Simulation summary

With r²SCAN, we obtain for tetragonal Al₃Ca₂InZn₄ (space group P4̄m2, tetragonal) a CIELAB lightness of 80, an a* coordinate in CIELAB color space of -3, a CIE 1976 b* coordinate of 1 and a C*ab of 3.
With r²SCAN, we obtain for HfTi4Ni (space group P4/mmm) a CIELAB lightness of 79, an a* coordinate in CIELAB color space of 3, a CIE 1976 b* coordinate of 9 and a C*ab of 9.